DFT results

tetragonal WMo₂Ta (space group P4/mmm) by SCAN => density of states within about 0.2 eV of the Fermi level 0.439 states/eV per atom, mean Fermi velocity 7.682 10⁵ m/s
hexagonal SrSiTeO₆ (space group P-6c2), using the BaSiTeO₆ cell parameters by HSE06+BSE => binding energy of the lowest direct exciton 1.139 eV, refractive index at 589 nm with excitons 1.871